a single molybdenum atom adsorbed on the Si-terminated (112) facet of C11b-structured MoSi2 (surface atoms displaced to the lowest-energy structure found in the as-cut cell) was studied in RPBE (remark: the same calculation in r2SCAN missed its lab check on pure metals' adatoms; a lower path may exist; may depend on the cell's size; uses lower magnetic states in which it wasn't relaxed; this form of the face wouldn't be stable in equilibrium; may not be converged with the cell's size), where its activation energy for diffusion along [11-1] (formation + migration), stoichiometric crystal at 300 °C equals 3.40 eV and its activation energy Q for diffusion transverse to [11-1], formation plus migration, at exact stoichiometry and 300 °C equals 3.49 eV.